We ran HSE06 on the (Lu(Hf)–Cuᵢ) defect complex in monoclinic hafnium oxide in P2₁/c, no. 14 (charge +1, spin 1/2, about C1 symmetry, nucleus: Cu with 4 O at 1.90 to 1.92 Å and 2 Hf at 2.55 Å, part of the defect and with the most spin) (remark: transition-metal guests' couplings missed their lab check; the orbital term is left out, and may be large) and found that its axial ⁶³Cu hyperfine coupling b (A∥ = a + 2b) is -256 MHz.